According to DD-RSH-CAM, W incorporated on the Si sublattice (WSi) in orthorhombic Si2CN4 (Aea2) has a d_min(W–N), q = +2 of 1.82 Å, a displacement of W from the lattice site in charge state +2 of 0.06 Å, a d_min(W–N), q = +1 of 1.86 Å, a displacement of W from the lattice site in charge state +1 of 0.15 Å, a d_min(W–N), q = 0 of 1.91 Å and a displacement of W from the lattice site in charge state 0 of 0.24 Å.
According to PBE0-D3(BJ)/SMD//B3LYP-D4, H3PO4-assisted hydrolysis of the Si–N bond in the silicon nitride cluster model Si(NHSiH3)2(NH2)-NH2 in aqueous solution (3 additional explicit H₂O, etchant at 1 mol L⁻¹, associative reaction path) (remark: this method missed its lab check; the change with temperature is unreliable; another of the molecules may react from a side branch more easily; ωB97M-V's Si-N barriers are far below those from measured etch rates) has a log10 of the pseudo-first-order Eyring rate constant per bond in s⁻¹ at 80 °C and 1 mol/L etchant of 5.1 and a log10 of the pseudo-first-order Eyring rate constant per bond in s⁻¹ at 160 °C and 1 mol/L etchant of 6.4.
According to PBEsol on HSE06 geometries, the Ti-Si pair (TiAl–SiAl) in wurtzite AlN (P6_3mc) (q = +1, S = 1/2, approximately C1 symmetry) has a N↑ − N↓ summed over all Al atoms of 0.08 electrons, a N↑ − N↓ summed over all N atoms of 0.11 electrons, a N↑ − N↓ summed over all Si atoms of 0.01 electrons and a N↑ − N↓ summed over all Ti atoms of 0.79 electrons.
According to rev-vdW-DF2, the reaction Ir(EtCp)(chd)* → Ir(cyclo[C(CHCH3)CHCHCHCH])(chd)* + H* on Ir(211) precovered with 5.5 H per nm² (1.82 nm² cell, chd: 1,3-cyclohexadiene) (remark: this method missed its lab check on clean surfaces' barriers; the clean surface's value is doubtful) has an E_TS(covered) − E_TS(clean), both relative to the gas phase of 1.83 eV.
At the LAK on r2SCAN geometries level, a Ga atom (bonded to 5 O; 2.49 Å from the defect) at interstitial H (charge -1; as a hydroxyl; nearest metals Ga at 2.4 Å, Ga at 2.5 Å, Ga at 2.6 Å, Ga at 3.0 Å and In at 3.1 Å) in a-InGaZnO (In:Ga:Zn = 1:4:1) (remark: such values missed their lab check; a learned potential made the glass; metals trap two of the electrons, and in HSE06 such forms are almost never as stable as charge +1) shows a quadrupole interaction constant C_Q of the ⁷¹Ga nucleus of 14.5 MHz.
At the r2SCAN ΔSCF on r2SCAN+rVV10 geometries level, a C atom (bonded to 3 H and C; one of 2 alike) of intact adsorbed Mg(EtCp)2 on hydroxylated α-Al2O3(0001) surface with 15.3 bridging OH groups per nm² (areal coverage of 0.73 per square nanometer) (remark: its lab check passed, but had no case like this; partly dissociated, with a bond stretched by over 18%) shows a C 1s BE (vs. E_vac of the adsorbate-free surface, one-point calibration to experiment) of 288.18 eV.
According to DFT (r2SCAN), Ni at the Σ5(001) twist GB in fcc Rh (solute concentration per unit boundary area: 1.38 nm⁻²) (remark: this method missed its lab check) has a most negative segregation energy among the sites, from the most stable site in bulk Rh (negative = attractive) of -0.15 eV.
At the RPBE on r2SCAN geometries level, Au diffusion via vacancies in cubic Rh-Al compound RhAl (Pm-3m) (substitutional on the Rh site, paired with a Rh vacancy, chemical potentials limited by the elemental phases or spontaneous vacancy formation, competing compounds neglected) (remark: the same calculation in r2SCAN missed its lab check; an upper bound; diffusion in real samples may be far faster) shows a Rh-rich activation energy for diffusion via equilibrium vacancies of 4.45 eV and an Al-rich activation energy for diffusion via equilibrium vacancies of 2.86 eV.
At the LC-ωPBE-D3(BJ)/SMD//B3LYP-D4 level, aqueous-phase Si-N cleavage by HF + H3PO4 in Si(OH)3-NHSi(OH)3 (SiN cluster model) (extra explicit H2O: 3, etchant: 1 mol/L, preassociated, mechanism: associative) (remark: this method missed its lab check; in ωB97M-V/SMD it lies below a neighboring minimum, so is no barrier from that side) shows a ΔG_TS1 vs. isolated reactants (Si–F bond making plus 2 H transfers, T = 25 °C) of 28.5 kJ mol⁻¹.
According to optB88-vdW//rev-vdW-DF2, dissociation of adsorbed SiH2I2 into SiH2I* and I* on Si-terminated MoSi2(112) (tetragonal phase) bearing 9.7 CO per nm² (simulation cell of 1.24 nm² in the surface plane) (remark: the same calculation in rev-vdW-DF2 missed its lab check on clean surfaces' barriers; the layer has a lower arrangement that the search missed; the barrier may be too high, as the path starts above the reactants' lowest state; the surface itself rearranges; counts from the reactant's rearranged layer; the top may be too high, as its layer is in a higher form than the reactant's; may include a further rebuilding of the surface; it binds differently on the clean surface) has an E_TS(covered) − E_TS(clean), both relative to the gas phase of 1.70 eV.
At the r2SCAN ΔSCF on HSE06 geometries level, an O atom (bonded to 3 Zr at 2.12 to 2.26 Å; 4.5 Å from the defect's centre; 3.6 Å into the amorphous ZrO2 from the other interface) at an O vacancy (charge +2; 4.1 Å into the amorphous ZrO2 from the interface) in a stack of amorphous ZrO2 on amorphous Al2O3 (remark: atoms' shifts narrowly missed their lab check; one small model of the interface; includes a wider rearrangement of the stack) shows an O 1s core-level shift relative to the same atom in the defect-free structure of 0.35 eV.
At the PBE0-D3(BJ)//ωB97X-D3(BJ) level, the gas-phase formation of Sn(NH2)2Cl2 and HCl from Sn(NH2)Cl3 and NH3 by protonolysis (remark: the same calculation in ωB97M-V missed its lab check on activation energies; the saddle lies below the separated products) shows an enthalpy barrier at 298 K with respect to the free reactants on the singlet potential energy surface of 31.3 kJ mol⁻¹.
According to ωB97X-D3(BJ), the gas-phase oxidative addition Ru(cymene) + Si2H6 → Ru(cymene)(SiH3)2 (cymene: p-cymene) (remark: a species has a lower, rearranged form; a species is a high-lying triplet, not what would really form) has a Hirshfeld (stockholder) charge of ruthenium in the product of 0.16 e.
At the RPBE level, Zr segregant at the Ti-terminated Ru(0001)/TiN(111) coincidence interface (solute coverage 1 atom per 1.01 nm², 16:13 coincidence cell, 13.9° rotation, TiN strained 0.3% and 0.3%) (remark: the same calculation in r2SCAN missed its lab check; an idealized interface, with no sites tried inside the TiN; the conductor would break within itself first) shows a solute-induced change in the work of separation per solute atom in the Rice-Wang model, solute on the Ru side after fracture (negative = embrittling) of -1.07 eV.
At the LAK on r2SCAN geometries level, an O atom (bonded to 3 In and 1 Ga at 1.86 to 2.65 Å) in a-InGaZnO (In:Ga:Zn = 3:1:1) (quenched sample no. 6, free of defects) (remark: such values missed their lab check; a learned potential made the glass; the sign means little, as η is near 1) shows an electric quadrupole coupling constant C_Q of the O-17 nucleus of -2.02 MHz.
According to r2SCAN + one-dimensional multiphonon theory with HSE06 coupling, In incorporated on the Hf sublattice (InHf) in o-HfO2 (Pca2_1) (spin-polarized, total moment 1 μB at charge state -2 and 0 μB at charge state -3) (remark: one charge is never the lowest (negative U); the same atoms are lower as another defect; one vibration describes it poorly; such values missed their lab check badly, and real capture can be far faster) has a direct nonradiative multiphonon electron capture cross section at T = 300 K, initial charge state -2 of 1.4e-21 cm².